r²SCAN gives SeS2 (P1) (remark: signs depend on the cell's orientation) a frequency-doubling coefficient d11 of -3.23 pm/V, a frequency-doubling coefficient d16 of -2.20 pm/V, a frequency-doubling coefficient d32 of 1.86 pm/V and a frequency-doubling coefficient d31 of -0.15 pm/V. r²SCAN gives rhombohedral La2TeF4 (R-3m, #166) a static εr of 16.0. r2SCAN and r2SCAN+rVV10 predicts that BaCaTe4 (P4/nbm) has a highest LO frequency of the IR-active modes of 205 cm⁻¹. r2SCAN + spin-orbit coupling predicts that tetragonal AgTmTe2 (remark: The undoped crystal's own electrons and holes change the coefficient by 10 μV/K or more up to 10¹⁸ per cm³ at 900 K, and the second set's often at heavier doping and lower temperature too. Those values hang on the gap, and on giving electrons and holes the same relaxation time. r2SCAN usually makes a gap too narrow. In the DFT code and without spin-orbit coupling, HSE06 gives these bands a gap of 1.40 eV) has a 600 K intrinsic carrier concentration of 2.7e+15 per cm³ and a 900 K intrinsic carrier concentration of 1.6e+17 per cm³. HSE gives Ca4AsPO (I4mm) an ion-clamped dielectric constant of 6.45, an index of refraction of 2.54, a birefringence δ of 0.078, a below-bandgap Fresnel reflectance of 0.189 and an αe of 23.9 Å³ per formula unit. r²SCAN gives trigonal Y6BaSi3B6O24F2 (P3m1, #156) a k²_max (thickness-shear mode) of 2.2 %, a maximum e31,f of 0.26 C/m2 and a largest energy harvesting figure of merit e31,f²/ε of 0.78 GPa. HSE06 + spin-orbit coupling gives p-type conduction in orthorhombic CaBa3Se4 (Cmmm, #65) a Seebeck coefficient (1e+18 cm⁻³ doping, 600 K) of 622 μV/K, a Seebeck coefficient (1e+19 cm⁻³ doping, 600 K) of 425 μV/K, a Seebeck coefficient (1e+20 cm⁻³ doping, 600 K) of 237 μV/K and a Seebeck coefficient (1e+21 cm⁻³ doping, 600 K) of 102 μV/K. r²SCAN gives trigonal PdCaSeO6 (P312, #149) (evaluated at temperature T = 300 K) a median phonon group velocity (heat-carrying modes, minimum-κ direction) of 1.9 km s⁻¹ and a median phonon scattering time for heat-carrying modes in the direction of poorest heat conduction of 15 ps. HSE06 + spin-orbit coupling gives conduction electrons in hexagonal SnCdCa (P-62m, #189) a maximum S²σ/τ at 900 K for abs(S) ≥ 100 μV/K of 66 ×10¹⁰ W/(m K² s). r²SCAN predicts that AgTaTeO6 (P-31c) (at 600 K) has a median phonon group velocity (heat-carrying modes, minimum-κ direction) of 1.2 km s⁻¹ and a median phonon scattering time for heat-carrying modes in the direction of poorest heat conduction of 2.8 ps. HSE06 + spin-orbit coupling gives p-type conduction in tetragonal SnZnAg2S4 (I-4, #82) a Seebeck coefficient (1e+18 cm⁻³ doping, 300 K) of 498 μV/K, a Seebeck coefficient (1e+19 cm⁻³ doping, 300 K) of 308 μV/K, a Seebeck coefficient (1e+20 cm⁻³ doping, 300 K) of 160 μV/K and a Seebeck coefficient (1e+21 cm⁻³ doping, 300 K) of 68 μV/K. r²SCAN gives MAX-phase GaTi2N a phonon energy at which the cumulative resistivity at 77 K reaches 50% of its total of 16 meV. r²SCAN gives tetragonal BiCa2Sr2SbO (I4mm, #107) a refractive index for light polarized perpendicular to the c axis of 2.844 and an index of refraction for c-polarized light of 2.708. r²SCAN predicts that FeB-type ZrGe has a nearest-neighbour Ge–Ge distance of 2.65 Å and a shortest Zr–Ge distance of 2.75 Å. r²SCAN gives Gd3WO6(BO3) (P63) (at 600 K) an intragrain lattice thermal conductivity along a for a grain size of 100 nm of 1.4 W/(m·K), an intragranular κ_lat along the b axis (grain size 100 nm) of 1.4 W/(m·K) and an intragrain lattice thermal conductivity along c for a grain size of 100 nm of 1.7 W/(m·K). HSE gives conduction electrons in triclinic AuSm3O6 (P-1, #2) a maximum PF/τ at 300 K of 9.8 ×10¹⁰ W/(m K² s), a maximum PF/τ at 600 K of 18 ×10¹⁰ W/(m K² s) and a maximum PF/τ at 900 K of 24 ×10¹⁰ W/(m K² s). r²SCAN predicts that LaNbO4 (Cmc21) has a refractive index for light polarized along the a axis of 2.296, a refractive index for light polarized along the b axis of 2.213 and an index of refraction for c-polarized light of 2.202. In the lab, LaNbO4 (C2/c) shows a refractive index of 2.2 (at 589 nm, greatest principal value). In the lab, LaNbO4 (fergusonite, C2/c) shows a refractive index of 2.094 (single crystal, middle principal value). r2SCAN+rVV10 predicts that β-GeSe2 (P21/c, #14) has an average on-site harmonic force constant for germanium of 222 N/m and an average on-site harmonic force constant for selenium of 127 N/m. r2SCAN+rVV10 gives trigonal MgBr2 (P-3m1, #164) (evaluated at temperature T = 300 K) a frequency ω at which the normalized cumulative κL reaches 50% of 58 cm⁻¹ and a frequency ω at which the normalized cumulative κL reaches 90% of 115 cm⁻¹. r²SCAN gives trigonal MgCO3 (P321, #150) (evaluated at temperature T = 300 K) a lattice heat conductivity of 9.5 W/(m·K), a lattice thermal conductivity without isotope scattering of 9.6 W/(m·K), a lattice thermal conductivity including grain-boundary scattering (100 nm grains) of 7.5 W/(m·K), a thermal diffusivity due to phonons of 3.6 mm²/s, a constant-volume heat capacity of 2.64 MJ/(m³ K) and a heat-capacity-weighted anharmonic phonon linewidth as a percentage of frequency of 1.3. Experimentally, MgCO3 (magnesite, R-3c) has a thermal conductivity of 5.83 W/(m K) (polycrystal, 298 K, average over crystal orientations). r2SCAN+U and HSE06 gives monoclinic WCoGdNaO6 (P21, #4) a highest LO frequency of the IR-active modes of 886 cm⁻¹. r2SCAN+rVV10 predicts that rhombohedral InSmBa3S6 (R-3c, #167) has an ω_max of 314 cm⁻¹, an arithmetic mean of the phonon frequencies of 159 cm⁻¹, a ΘD from the first moment of the phonon DOS of 305 K, a largest gap in the vibrational density of states (VDOS) of 0 cm⁻¹, a zero-point energy of 29.6 meV per atom and a cv at 298 K of 0.298 J/(g K). r²SCAN predicts that Bi3CuO6 (Cmc21) has a magnetization M of 0.02 μB/atom. r2SCAN + spin-orbit coupling gives In4SnS8 (R3m) (remark: The undoped crystal's own electrons and holes change the coefficient by 10 μV/K or more up to 10¹⁸ per cm³ at 600 K and up to 10¹⁹ at 900 K, and the second set's often at heavier doping and lower temperature too. Those values, of which some even have their sign reversed, hang on the gap, and on giving electrons and holes the same relaxation time. r2SCAN usually makes a gap too narrow. HSE06 gives these bands a gap of 1.26 eV) an intrinsic S at 600 K of -515 μV/K and an intrinsic S at 900 K of -338 μV/K.